DFT results

At the r²SCAN+rVV10 level, a Ga atom (in C4H10Ga; bonded to 2 C, and to F of the surface) of reacted GaEt3 (split into C4H10FGa (with F from the slab, with no bond to the surface) and C2H5 (on Si)) on 2×1-reconstructed Si(100) slab with both atoms of every dimer singly F-terminated (coverage 0.85 per nm²) (remark: other products may be lower) shows a shortest bond length Ga-C of 1.94 Å, a longest bond length Ga-C of 1.95 Å, a bond length Ga-F (to the surface) of 1.86 Å and a height above the adsorbate-free surface's top heavy atom of 0.8 Å.

At the r²SCAN+rVV10 level, a Ga atom (in C2H6Ga; bonded to 2 C, and to 2 O of the surface) of reacted GaMe3 (split into C2H6Ga (on O) and CH3 (on Ga)) on bare a-InGaZnO4 (coverage 0.86 per nm²) (remark: one small patch, and a learned potential made the glass; other products may be lower) shows a shortest bond length Ga-C of 1.96 Å, a longest bond length Ga-C of 1.97 Å, a shortest bond length Ga-O (to the surface) of 1.93 Å, a longest bond length Ga-O (to the surface) of 1.99 Å and a height above the adsorbate-free surface's top heavy atom of 0.1 Å.

According to r²SCAN+rVV10, a Ga atom (in C2H6Ga; bonded to 2 C, and to 2 O of the surface) of the adsorbed product of the step O-H* + GaMe3 → O-GaMe2* + CH4 on α-Al2O3 (0001) (hydroxylated, bridging OH: 15.3 nm⁻²) (coverage 0.73 per nm²) (remark: the product may have lower forms) has a shortest bond length Ga-C of 1.98 Å, a longest bond length Ga-C of 2.00 Å, a shortest bond length Ga-O (to the surface) of 1.87 Å, a longest bond length Ga-O (to the surface) of 2.06 Å and a height above the adsorbate-free surface's top heavy atom of 1.6 Å.